First-principles data

| Compound | Space group | Case | Functional | Calculated height of the onset of absorption above the band gap [eV] | Refractive index at 589 nm | Birefringence at 589 nm |
|---|---|---|---|---|---|---|
| Sr2ZnO2Cl2 | I4/mmm | gap: HSE06, wavelength: 589, thickness: 500 | an independent-particle absorption spectrum (r2SCAN, shifted to HSE06's gap) | 1.98 | 1.88 | 0.015 |
| Ba2IrTaO6 | Fm-3m | gap: HSE06, wavelength: 589, thickness: 500 | an independent-particle absorption spectrum (r2SCAN, shifted to HSE06's gap) | 0.64 | 2.36 | 0.000 |
| Sr2AlNbO6 | Fm-3m | gap: HSE06, wavelength: 589, thickness: 500 | an independent-particle absorption spectrum (r2SCAN, shifted to HSE06's gap) | 0.23 | 2.09 | 0.000 |